At the r²SCAN level, Zn₃K₂H₈ [#100] shows a V/N of 13.6 Å³/atom.
According to r²SCAN, AuCu3-type Pd₃Y has a bulk modulus of 138 GPa.
According to r²SCAN, InHfIr₂ [#139] has a V/N of 16.9 Å³/atom.
At the r2SCAN+rVV10 level, NaAlSiTeSe3 [P1] shows a formation energy per atom of -0.81 eV per atom.
According to r²SCAN, Sc4CO3 [C2/m] has a V/N of 11.4 Å³/atom.
According to r²SCAN, NbSc₃C₃ [#221] has a ρ_calc of 4.60 g/cm3, an energy relative to competing phases of 23 meV/atom, a crystal binding energy relative to isolated atoms of 6.58 eV per atom and an electronic density of states at the Fermi level N(EF) of 0.14 per eV per atom.
According to r2SCAN+U, KMn2(PO4)3 [P213] has a shear modulus μ of 75 GPa and a Young's modulus of 185 GPa.
At the r2SCAN+U ΔSCF, scaled to measurement level, CuCa₃Sr₃Li₈P₃N₁₂ [#4] shows a predicted lowest Ce³⁺ 4f → 5d excitation energy of 1.72 eV.